Simulation summary

| compound | symmetry | system | method | remark | result |
|---|---|---|---|---|---|
| ZrCoSi | P4/nmm | (100) surface, 16.7 Å film | LDA | doubtful: it includes the strain energy of another functional's geometry | surface energy σ 2.58 J/m^2 |
| Ag2In3 | C2/m | (100) surface, 13.5 Å film | HISS | doubtful: it includes the strain energy of another functional's geometry | surface energy σ 0.44 J/m^2 |
| ordered AlP0.75As0.25 | I-42m | titanium atom occupying an aluminum lattice site (Ti_Al), sublattice concentration 1/16 | r2SCAN | - | calculated width of the largest electronic gap close to EF 1.147 eV; calculated energy of the lowest unoccupied state relative to the highest occupied state 0.000 eV |
| ZrTiCu | P4/nmm | silver atom occupying a titanium lattice site (Ag_Ti), sublattice concentration 1/8 | r2SCAN+rVV10+SOC | - | electronic DOS in a window of about ±0.4 eV centered on the Fermi energy 0.883 states/eV per atom |